First-principles data

## bare Rh(111), surface Rh atom (bonded to H and 9 Rh; level with the adsorbate-free surface's top heavy atom; one of 2 alike) beside the adsorbed product of the step NMe2* → MeN=CH2* + H* (earlier: NMe2 is adsorbed alone), coverage 1.01 per nm²
r²SCAN ΔSCF on r²SCAN+rVV10 geometries results
remark: its lab check passed, but had no case like this; the product may have lower forms
Rh 3d5/2 binding energy (referenced to the Fermi level, calibrated to one measured line): 306.81 eV
Rh 3d5/2 binding energy shift relative to the substrate peak: -0.41 eV
initial-state part of BE(Rh 3d5/2) − BE(substrate Rh 3d5/2): -0.46 eV
relaxation contribution to the Rh 3d5/2 chemical shift with respect to the substrate peak: 0.05 eV